First-principles data

monoclinic AlGa2In3As6 [Cm, #8], cell parameters taken from In3Ga2AlSb6 by SCAN -> calculated band gap 0.00 eV
fluorite TiO2 [Fm-3m] by DFT (PBE) -> calculated band gap 1.16 eV [experimental value: TiO2 (phase not stated): band gap 3.0 eV (bulk)]
beta-trisilicon tetranitride [P63/m, #176], -1.5% equibiaxial strain in (0001) by HSE06@PBE -> calculated band gap 5.44 eV [experimental value: unstrained Si3N4 (amorphous): band gap 5.0 eV (approximate value)]
cubic Ta2Mn2O7 [Fd-3m, #227], moments aligned ferromagnetically by DFT (PBE) -> calculated band gap 1.27 eV
CdI2-type stannic selenide, ε_[1-100] = -1%, uniaxial by DFT-LDA -> calculated band gap 0.16 eV [experimental value: SnSe2 (P-3m1): band gap 1.0 eV (n-type)]
monoclinic VHf2TiO8 [P2, #3] by SCAN -> calculated band gap 0.40 eV
Al2AsP [R3m] by hybrid DFT (HSE06) -> calculated band gap 2.07 eV
tetragonal PbSnGe2 [P-4m2, #115], ε_[001] = -2%, uniaxial by DFT (PBE) -> calculated band gap 0.00 eV